DFT results

Calculations on a vacuum-separated ZrO<sub>2</sub> (011) slab containing 6 cation planes and constructed from the non-centrosymmetric orthorhombic structure (space group Pca2_1) (polarization along c, 1 OH⁻ adsorbed on the positive surface and 1 H⁺ on the negative surface per 38 Å² cell) with one-shot HSE06 on r2SCAN+rVV10 orbitals and geometries (remark: not checked against measurements; sensitive to the arrangement of H; the k-mesh can miss a band edge) yield a χ (bulk CBM, P⁺ surface) of 2.36 eV and a bulk-referenced electron affinity (negative polarization face) of 1.33 eV.

With one-shot HSE06 on r2SCAN+rVV10 orbitals and geometries, we obtain for a vacuum-separated HfO<sub>2</sub> (110) slab containing 8 cation planes and constructed from the non-centrosymmetric orthorhombic structure (space group Pca2_1) (2 by 1 cell, nothing adsorbed on either side, c is the polar direction) (remark: not checked against measurements; the k-mesh can miss a band edge) a bulk-referenced electron affinity (average of the two surfaces) of 0.73 eV.

With one-shot HSE06 on r2SCAN+rVV10 orbitals and geometries, we obtain for a vacuum-separated Hf<sub>0.5</sub>Zr<sub>0.5</sub>O<sub>2</sub> (101) slab containing 4 cation planes and constructed from the non-centrosymmetric orthorhombic structure (space group Pca2_1) (c as the polar axis, Hf layers alternating with Zr layers, 37 Å² surface cell with 1 H⁺ bound to the negative side and 1 OH⁻ to the positive side) (remark: not checked against measurements; sensitive to the arrangement of H; the k-mesh can miss a band edge) a χ (bulk CBM, P⁺ surface) of 1.22 eV and a bulk-referenced electron affinity (negative polarization face) of 1.43 eV.

Calculations on a free-standing (111)-cut slab of CaF₂-type CeO<sub>2</sub> (Fm-3m) containing 3 cation planes (nothing adsorbed on either face) with one-shot HSE06 on r2SCAN+rVV10 orbitals and geometries (remark: not checked against measurements; one-shot gaps come out too wide in this compound; the k-mesh can miss a band edge) yield a χ (mean of both faces) of 2.71 eV and a calculated energy band gap (counting any surface states) of 4.44 eV.

Calculations on I41/amd TiO<sub>2</sub> (anatase) as a freestanding (100) slab 12 cation layers thick (nothing adsorbed on either face) with r2SCAN+rVV10 (remark: not checked against measurements; the k-mesh can miss a band edge) yield an E<sub>EA</sub> from the bulk CB edge on the high-vacuum-level side of the film of 4.88 eV and an E<sub>vac</sub> − E<sub>CBM</sub>(bulk) at the face with the lower vacuum level of 4.85 eV.

With one-shot HSE06 on r2SCAN+rVV10 orbitals and geometries, we obtain for a substrate-free film of 3 cation layers cut parallel to (110) from crystalline GeO<sub>2</sub> of the α-PbO<sub>2</sub> structure type (Pbcn) (clean slab, indexed to a 4.3 × 5.3 × 4.8 Å bulk cell) (remark: not checked against measurements; the k-mesh can miss a band edge) a bulk-referenced electron affinity (average of the two surfaces) of 5.17 eV.

Calculations on a free-standing (100) film of 5 cation layers cut from rock salt (Fm-3m) MgO (bare) with r2SCAN+rVV10 (remark: not checked against measurements; the k-mesh can miss a band edge) yield a bulk-referenced electron affinity (average of the two surfaces) of -0.29 eV.

With one-shot HSE06 on r2SCAN+rVV10 orbitals and geometries, we obtain for the 2-cation-layer free-standing (0001) slab of hexagonal wurtzite ZnO (P63mc) (2×2 supercell, 2 F⁻ adsorbed on the positive surface and as many H⁺ on the negative surface per 36 Å² cell) (remark: not checked against measurements; sensitive to the arrangement of H; the k-mesh can miss a band edge) a χ (bulk CBM, P⁺ surface) of 5.30 eV and a bulk-referenced electron affinity (negative polarization face) of 3.66 eV.

Calculations on a substrate-free film with 8 layers of cations cut parallel to (100) from a theta-phase Al<sub>2</sub>O<sub>3</sub> crystal (C2/m) (clean slab, indexed to a 11.8 × 2.9 × 5.6 Å bulk cell) with r2SCAN+rVV10 (remark: not checked against measurements; the k-mesh can miss a band edge) yield a bulk-referenced electron affinity (average of the two surfaces) of 1.47 eV.

With HSE06 on r2SCAN+rVV10 geometries, we obtain for the 4-cation-layer free-standing (10-10) slab of hexagonal wurtzite GaN (P63mc) (nothing adsorbed on either face) (remark: not checked against measurements; the k-mesh can miss a band edge) a bulk-referenced electron affinity (average of the two surfaces) of 3.29 eV.

With r2SCAN+rVV10, we obtain for a free-standing rutile (P42/mnm) SnO<sub>2</sub>(100) slab with 6 cation layers (under -2% biaxial strain, clean surfaces) (remark: not checked against measurements; the k-mesh can miss a band edge) a bulk-referenced electron affinity (average of the two surfaces) of 6.46 eV.